Calculated properties

| compound | system | functional | remark | mean bond length ⟨r⟩ of the stretching bonds [Å] |
|---|---|---|---|---|
| β-Si3N4(0001) with 6.0 NH2 and 6.0 NH per nm² | band of the N-H stretch of hydrogen-bonded NH bonded to two Si (the lower in wavenumber of 2 such; one mode per cell) at the reacting site after the step N-H* + SiH2I2 → N-SiH2I* + HI, 1.5 nm² cell | rev-vdW-DF2 | the product may have lower forms | 1.040 |